First-principles data

PET-OMat-S (machine-learned potential) run on MgLi2SiS4 in I-42m finished: energy of formation = -1.17 eV/atom
optPBE-vdW run on La6AgIn5 in Cmmm (remark: doubtful: it includes the strain energy of another functional's geometry) finished: energy of formation = -0.48 eV/atom
PET-OMat-S (machine-learned potential) run on UBi2 in No. 129 (remark: not the ground state) finished: energy of formation = 0.05 eV/atom; vs experiment: formation enthalpy -102.5 kJ/mol, or -0.3541 eV/atom (298 K)
r²SCAN run on Ba2Au6Ge3 in P-62m finished: energy of formation = -0.48 eV/atom